{"compound": "Ag₂Pt₃Tm", "space_group": "R3m", "method": "DFT-r2SCAN", "remark": "4f moments left out", "magnetization M [μ_B/atom]": 0.00}
{"compound": "MnBe₄Se₅", "space_group": "I-4", "method": "DFT-r2SCAN", "atomic volume [Å3/atom]": 18.6}
{"compound": "Al₃GaFe₂", "space_group": "P4mm", "method": "DFT-r2SCAN", "shear modulus G [GPa]": 108, "elastic modulus [GPa]": 251}
{"compound": "GaBeAsTe", "space_group": "R3m", "method": "r2SCAN+rVV10", "heat of formation [eV per atom]": -0.44}
{"compound": "Cr₃Na₄O₆", "space_group": "R-3m", "method": "DFT-r2SCAN", "atomic volume [Å3/atom]": 11.3}
{"compound": "Gd2ReRu3", "space_group": "P63/mmc", "method": "DFT-r2SCAN", "heat of formation [eV per atom]": -0.23}
{"compound": "Cs2NaSbF6", "space_group": "Fm-3m", "method": "r2SCAN+rVV10", "density [g/cm3]": 4.78, "E_hull (compound itself excluded from the hull) [meV per atom]": 60, "crystal binding energy relative to isolated atoms [eV per atom]": 3.93}
{"compound": "CaBeSiO4", "space_group": "Cc", "method": "DFT-r2SCAN", "density [g/cm3]": 3.01, "crystal binding energy relative to isolated atoms [eV per atom]": 6.30}